When W-doped MgZnO2 (Pmc2₁) with 3.12% of the Mg sites replaced by W (6.6×10²⁰ cm⁻³) (ordered alloy, periodic array of neutral dopants, at the undoped r2SCAN lattice, site symmetry m, no spin-orbit coupling) is calculated with TASK on r2SCAN geometries (remark: the same calculation in HSE06 missed its lab check; another form is close in energy, and other methods may prefer it), the optical effective mass along a (undoped host with as many electrons in rigid bands) is 0.446 m_e, the optical effective mass along b (undoped host with as many electrons in rigid bands) is 0.473 m_e and the optical effective mass along c (undoped host with as many electrons in rigid bands) is 0.458 m_e.